underdense amorphous InGaZnO4 of density 4.75 g/cm³, Ga atom (bonded to 4 O at 1.81 to 1.87 Å), pristine structure from quench run 2 / r²SCAN with semicore states (remark: such values missed their lab check; a learned potential made the glass) / C_Q(⁷¹Ga): 16.7 MHz